Computed values

crystal	system	theory	remark	result
bare Cu(111)	inhibitor layer of butanethiol (bound by BuSH → C4H9S* + ½ H2), 1.48 nm² cell	r2SCAN+rVV10	this method missed its lab check on layers' densities and losses	reaction energy per added molecule (from 0 to 0.7 per nm²) -1.59 eV; reaction energy per added molecule (from 0.7 to 1.3 per nm²) -1.50 eV; reaction energy per added molecule (from 1.3 to 2 per nm²) -1.69 eV; reaction energy per added molecule (from 2 to 2.7 per nm²) -1.58 eV; reaction energy per added molecule (from 2.7 to 3.4 per nm²) -1.62 eV; reaction energy per added molecule (from 3.4 to 4 per nm²) -1.67 eV
clean W(110) single-crystal surface	ordered monolayer of the phosphonic acid C12H27O3P (R-PO(OH)2 → RPO3H* + ½ H2, R = dodecyl)	rev-vdW-DF2	not checked against measurements; a small difference, which magnifies errors	reaction energy per added molecule (on going from 3.54 to 4.04 per nm², negative if favourable) -4.0 eV; reaction energy per added molecule (on going from 4.04 to 4.72 per nm², negative if favourable) -4.8 eV